First-principles data

formula & space group & case & theory & remark & p-projected spin magnetization within the atom's PAW sphere [electrons] \\
\hline
monoclinic Ga$_{2}$O$_{3}$ & - & Zn$_\text{Ga}$-Ca$_\text{Ga}$, charge -1, spin 1/2, on the Ga site with 4 O at a mean 1.84 Å and the Ga site with 6 O at a mean 2.00 Å, about C1 symmetry, nucleus: O with 1 Ga at 1.86 Å, 1 Zn at 1.97 Å and 1 Ca at 2.24 Å, with the most spin & HSE & - & 0.655 \\
monoclinic HfO2 & P21/c & Ir on Hf's site, charge 0, spin 1/2, about C1 symmetry, nucleus: O with 1 Ir at 2.13 Å and 3 Hf at 2.17 to 2.32 Å, 2.13 Å from the atom with the most spin & HSE & - & 0.009 \\
wurtzite ZnO & P63mc & Te on O's site, charge +1, spin 1/2, about C1 symmetry, nucleus: O with 4 Zn at 1.94 to 2.00 Å, 3.21 Å from the atom with the most spin & HSE & - & 0.051 \\
AlN & - & V$_\text{Al}$-Ge$_\text{Al}$, charge +1, spin 3/2, about Cs symmetry, nucleus: N with 3 Al at 1.88 Å, 3.48 Å from the atom with the most spin & HSE & - & 0.509 \\
corundum (Al$_{2}$O$_{3}$) & - & O$_\text{i}$-Hf$_\text{Al}$, charge 0, spin 1/2, about C1 symmetry, nucleus: O with 4 Al at 1.86 to 1.98 Å, 2.27 Å from the atom with the most spin & HSE & this charge is never the stable one & 0.030 \\
wurtzite GaN & P63mc & Ca on Ga's site next to Mg on Ga's site, charge 0, spin 1, about C1 symmetry, nucleus: N with 3 Ga at 1.95 to 1.99 Å and 1 Ca at 2.27 Å, 3.85 Å from the atom with the most spin & HSE & - & 0.494 \\
monoclinic ZrO$_{2}$ & P2$_{1}$/c, monoclinic & Sc$_\text{Zr}$-Nb$_\text{Zr}$, charge +1, spin 1/2, about C1 symmetry, nucleus: O with 3 Zr at 2.04 to 2.18 Å, 2.87 Å from the atom with the most spin & HSE & a lower, rearranged state exists & 0.029 \\
β-Si3N4 & P63/m & Hf on Si's site next to P on Si's site, charge 0, spin 1/2, about C1 symmetry, nucleus: N with 3 Si at 1.73 to 1.76 Å, 3.17 Å from the atom with the most spin & HSE & this charge is never the stable one & 0.026 \\
HfZrO4 & Pc & Y on Hf's site next to interstitial H, polar orthorhombic phase, Hf and Zr in alternate (001) planes, charge +1, spin 1/2, about C1 symmetry, nucleus: O with 2 Zr at 2.06 to 2.36 Å, 1 Hf at 2.16 Å and 1 O at 2.34 Å, 2.34 Å from the atom with the most spin & HSE & - & 0.289 \\
α-quartz SiO$_{2}$ & P3$_{2}$21, trigonal & Zr$_\text{Si}$-As$_\text{Si}$, charge 0, spin 1/2, about C1 symmetry, nucleus: O with 2 Si at 1.62 to 1.63 Å, 4.22 Å from the atom with the most spin & HSE & this charge is never the stable one & 0.012 \\